## orthorhombic PbZnO2 [Pbca]
HSE06 results
theoretical smallest valence-to-conduction band separation at the same k-point: 3.13 eV

## hexagonal CaCuP [P63/mmc]
HSE06 results
theoretical smallest valence-to-conduction band separation at the same k-point: 1.35 eV

## rutile TiO2 [P42/mnm]
HSE06+D3 results
theoretical smallest valence-to-conduction band separation at the same k-point: 3.47 eV
crystal density: 4.38 g/cm^3
energy above the lowest-energy combination of other phases: 6 meV atom⁻¹
lab value: smallest direct gap = 3.2 eV (rutile), density = 4.2 g/cm³ (rutile)

## tetragonal LaZnSbO [P4/nmm]
HSE06 results
theoretical smallest valence-to-conduction band separation at the same k-point: 0.61 eV
crystal density: 6.61 g/cm^3
energy above the lowest-energy combination of other phases: -68 meV atom⁻¹

## trigonal SiN2S3O14 [P321]
HSE06 results
theoretical smallest valence-to-conduction band separation at the same k-point: 3.03 eV

## orthorhombic NdWN3 [Pna21]
HSE06 results
remark: 4f levels left out
theoretical smallest valence-to-conduction band separation at the same k-point: 1.79 eV

## IrPTe [Pbca]
HSEsol results
theoretical smallest valence-to-conduction band separation at the same k-point: 1.70 eV
crystal density: 10.64 g/cm^3
energy above the lowest-energy combination of other phases: 40 meV atom⁻¹

## rhombohedral Ge2Te3 [R-3]
r2SCAN+D4 results
theoretical smallest valence-to-conduction band separation at the same k-point: 1.06 eV

## orthorhombic Li3UO3N [Imm2]
HSE06 results
theoretical smallest valence-to-conduction band separation at the same k-point: 3.31 eV

## trigonal GeSi8As7 [P-3m1]
HSE06 results
theoretical smallest valence-to-conduction band separation at the same k-point: 2.06 eV

## Si3P4 [C2/m]
HSE06 results
theoretical smallest valence-to-conduction band separation at the same k-point: 1.43 eV

## tetragonal BeGaBSe4 [I-4]
r2SCAN+rVV10 results
theoretical smallest valence-to-conduction band separation at the same k-point: 2.67 eV

## cubic Cs2Sn2Te3 [I213]
HSE06 results
theoretical smallest valence-to-conduction band separation at the same k-point: 1.26 eV

## monoclinic ScAsS3 [P21/m]
HSE06 results
theoretical smallest valence-to-conduction band separation at the same k-point: 1.08 eV

## tetragonal K2NiO2 [I4/mmm]
r2SCAN+U results
theoretical smallest valence-to-conduction band separation at the same k-point: 2.75 eV

## Ag2GaBO4 [I-4]
HSE06 results
theoretical smallest valence-to-conduction band separation at the same k-point: 2.45 eV